Simulation summary

crystal & symmetry & system & functional & remark & result \\
\hline
Zr$_2$IrCo & R$\bar{3}$m, No. 166 & - & PBEsol+DMFT & - & maximum long-time d-shell magnetic moment in the paramagnetic phase 0.821 μ_B; instantaneous d-shell moment (maximum over sites) 1.552 μ_B \\
BaAuCu & P$\bar{6}$m2, No. 187 & neutral Au vacancy (V$_\text{Au}$), 24-site supercell & PBEsol & doubtful & density of states within about 0.4 eV of the Fermi energy 0.445 states/eV per atom \\
YGaAl$_2$ & P4/mmm, No. 123 & - & LDA (VWN) & - & density of states within about 0.4 eV of the Fermi energy 0.347 states/eV per atom \\
EuBi$_2$O$_4$Cl & P4/mmm, No. 123 & Br atom occupying a Cl lattice site (Br$_\text{Cl}$), substituted fraction x = 1/4 & r2SCAN & - & density of states within about 0.4 eV of the Fermi energy 0.122 states/eV per atom; spin polarisation near the Fermi level 99.68 %; total spin magnetic moment of the cell 24 μ_B; max. atomic spin moment m$_s$ 5.880 μ_B \\
Ti$_4$CuGaN$_2$ & P$\bar{6}$m2, No. 187 & (11$\bar{2}$0) surface plane, 5.9 Å thick layer & PBEsol & - & E$_{surf}$ 2.2 J/m2 \\
ordered Hf$_{0.25}$Zr$_{0.25}$Ti$_{0.5}$S$_2$ & - & Sc atom occupying a Ti lattice site (Sc$_\text{Ti}$) in a sheet, substituted fraction x = 1/6 & PBEsol & doubtful & substitutional energy -0.5 eV \\
tetragonal perovskite SnTiO3 & P4mm & - & HSE06 & - & unit-cell parameter a 3.791 Å; unit-cell edge length c 4.660 Å; theoretical density 5.321 g/cm3; average nearest-neighbor distance 1.941 Å; mean Sn–neighbor distance (8 nearest neighbors) 2.601 Å \\
hexagonal La2O3 & P-3m1 & Sc substituting for La, 1 in 18 & HSE06 & doubtful: it includes the strain energy of another functional's geometry & substitutional energy 0.1 eV \\
Mg$_2$SiSe$_4$ & Fd$\bar{3}$m, No. 227 & - & HSE06 & - & computed band-gap energy 1.0 eV \\
NiAgSe$_3$ & C2/m, No. 12 & (010) surface plane, 17.3 Å thick layer & r2SCAN & - & density of states within about 0.2 eV of the Fermi energy 0.578 states/eV per atom \\
CsKLiSb & P2$_1$/m, No. 11 & - & r2SCAN & - & effective mass of electrons 0.23 mₑ \\
RuRh$_2$Pt & I4/mmm, No. 139 & (100) surface plane, 3.8 Å thick layer & LDA & - & vacuum work function 5.4 eV \\